compound, space group, method, remark, result
monoclinic CaSi7N10 (011) surface, "Pc, monoclinic", r²SCAN+rVV10, may be polar, surface energy 2.44 J/m2
tetragonal Ag2HgGeSe4, "I-42m, tetragonal", DFT (r2SCAN), -, density 6.28 g/cm³; energy above competing phases 8 meV/atom; cohesive energy 2.77 eV/atom